Computed values

With DFT (r2SCAN), we obtain for intermetallic Ta2CoAl3 [R-3m, #166] a room-temperature resistivity of 39.9 μΩ-cm.

Calculations on intermetallic Ag2Al5 [C2/m, #12] (at the lattice parameters of Co2Al5) with DFT (PBEsol) yield a room-temperature resistivity of 4.6 μΩ-cm.

With DFT (r2SCAN), we obtain for ordered Hf0.5Zr0.5Ge [R-3m, #166] a room-temperature resistivity of 28.4 μΩ-cm.

Calculations on intermetallic Mg3Al [Pm-3m, #221] with DFT (PBEsol) yield a room-temperature resistivity of 5.2 μΩ-cm.

With DFT (PBEsol), we obtain for Ti2WGe2Si4 [C222, #21] a room-temperature resistivity of 17.2 μΩ-cm.

Calculations on intermetallic ScTa5 [Cmmm, #65] (at the lattice parameters of ScMo5) with DFT (r2SCAN) yield a room-temperature resistivity of 46.7 μΩ-cm.

With DFT (PBEsol), we obtain for the nickel gallium arsenide NiGaAs [F-43m, #216] a room-temperature resistivity of 15.3 μΩ-cm.

With DFT (r2SCAN), we obtain for intermetallic LuCu2 [Fd-3m, #227] (remark: doubtful: the k-mesh, or the interpolation on it, may be too coarse) a room-temperature resistivity of 26.5 μΩ-cm.